Calculated properties

Task: estimate the HSEsol result for Cl1 Cu1 Te2 (P2_1/c, #14).
Answer: theoretical band gap 1.18 eV
When it is measured, the optical gap is 1.2 eV (single crystal, 298 K, spectral reflectance).

Task: estimate the PBE result for Cd1 O2 Zn1 (Pmc2_1, #26) (remark: doubtful: so small a gap may close between the k-points).
Answer: theoretical band gap 0.09 eV

Task: estimate the PBEsol result for MgGeNP (P3m1) (+1% uniaxial strain along [11-20]).
Answer: lattice constant a 3.559 Å, lattice constant c 6.095 Å, density 3.503 g/cm³, mean distance to the nearest neighbour 2.019 Å, shortest distance from P to its first shell of neighbours 2.333 Å and longest distance from P to its first shell of neighbours 2.341 Å

Task: estimate the MACE-MPA-0 (machine-learned potential) result for Au1 Cu1 Sb1 (P4/nmm, #129) (remark: doubtful: it relaxed to a cell whose proportions differ from the given one's by over 8%).
Answer: bulk modulus 74 GPa

Task: estimate the r2SCAN result for tetragonal indium monotelluride (I4/mcm, #140) ([001]–[100] shear strain: +2.25%).
Answer: energy relative to the unstrained cell 0.700 meV/atom and shear stress 0.305 GPa

Task: estimate the rigid-ion Morse (force field) result for Mg3 O7 Zn4 (Cm, #8) (Cm-type order, 52% pairs of dissimilar atoms).
Answer: energy relative to the Cm order with 48% unlike pairs -0.063 meV/atom

Task: estimate the LDA result for AlNbO4 (aluminium niobate) (Pbcn, #60) (under biaxial strain of +2.4% in the (001) plane).
Answer: electron effective mass 1.05 electron masses

Task: estimate the PET-MAD-S 1.6 (machine-learned potential) result for MgAg2GeTe4 (I-4) (-0.8% biaxial strain in the (001) plane).
Answer: volume 31.8 Å³ per atom

Task: estimate the LAK result for TaMo (P4/nmm).
Answer: volume 17.5 Å³ per atom

Q: What does PBEsol give for Pb2ZrTiO6 (PZT 50/50) (Pmm2, #25)?
A: The lattice constant a is 4.008 Å, the lattice constant b is 7.934 Å, the lattice constant c is 4.273 Å, the density is 7.938 g/cm³, the mean distance to the nearest neighbour is 2.033 Å and the shortest distance from Pb to another atom is 2.469 Å.

Q: What does PBE0@PBE give for S7 Se1 W4 (P3m1, #156)?
A: The theoretical smallest direct gap is 2.549 eV.

Task: estimate the PBE+D2 result for a two-dimensional structure of GeSb2Te4 (GST124) (remark: doubtful).
Answer: electron affinity 4.17 eV